aluminium phosphate (AlPO4) [P2_1], +1.5% isotropic strain within the (010) plane / DFT-PBE / strain energy per atom 1.049 meV atom⁻¹ / average in-plane normal stress (+ tensile, − compressive) 0.804 GPa
AlTa8TiC6 [P-6m2], -3% strain along [11-20], no Poisson relaxation / PET-OMat-S (machine-learned potential) / strain energy per atom 15.94 meV atom⁻¹ / uniaxial stress (+ tensile, − compressive) -13.57 GPa